Calculated properties

According to r2SCAN meta-GGA, a (110)-oriented surface of CrMnCuO4 [Imma, no. 74] (outermost layer Cu, subsurface 2 O, from the bulk band edges) has an electron affinity of 3.99 eV.